Simulation summary

When the (11-20) face of ordered GeS0.5Se0.25Te0.25 [R3m, No. 160] (film thickness 3.9 Å) is calculated with HSEsol, the ionization energy is 5.36 eV.

When the (110) face of LaInOSe2 [Aem2, No. 39] (film thickness 7.9 Å) is calculated with DFT-PBEsol, the ionization energy is 5.38 eV.

We ran B1WC on SiS2 [P21/c] and found that its calculated widest gap in the density of states around EF is 4.080 eV and its calculated HOMO-LUMO energy gap ΔEHL is 4.080 eV.

We ran BEEF-vdW on Sn_Ge (7-fold site) in ZrNi2Ge3 [I4/mmm, No. 139] (1-in-12 replacement) and found that its DOS within ~0.4 eV of EF is 0.412 states/eV per atom.

We ran vdW-DF-cx on Sb_Pt in PtTeCl2 [P21/m, No. 11] (1-in-8 replacement) (remark: doubtful: it includes the strain energy of another functional's geometry) and found that its substitution energy is 0.34 eV.

We ran DFT-PBEsol on NbReS2Te2 [Imm2, No. 44] and found that its ΔEf is -0.62 eV per atom.

When the (001) face of PdAu2In6 [Immm, No. 71] (film thickness 20.6 Å) is calculated with DFT-r2SCAN, the average nearest-neighbour interatomic distance is 2.791 Å, the z_max − z_min of the slab's atomic positions is 18.55 Å and the shortest interatomic distance d_min is 2.755 Å.

When the (10-10) surface of LaRh2 [P63/mmc] (13.9 Å film) is calculated with rev-vdW-DF2, the work function Φ is 3.00 eV.

When WRu6Al5 [Cmmm, No. 65] is calculated with r2SCAN+SOC, the mean atomic volume is 13.5 Å3/atom.

When LaCo2SiN [Cmcm, No. 63] is calculated with DFT-r2SCAN, the DOS within ~0.4 eV of EF is 0.579 states/eV per atom, the spin polarisation near the Fermi level is -25.31 %, the GH is 81.41 GPa, the VRH Young's modulus is 207.7 GPa, the maximum local spin moment is 1.157 Bohr magnetons and the Poisson's ratio (Voigt–Reuss–Hill average) is 0.276.

We ran DFT-r2SCAN on the (11-20) face of RbWCl6 [R-3m, No. 166] (film thickness 9.5 Å) and found that its DOS within ~0.2 eV of EF is 1.503 states/eV per atom.

We ran PET-OMat-S (machine-learned potential) on ZrGe3 [Cmcm, No. 63] and found that its compression modulus is 94 GPa.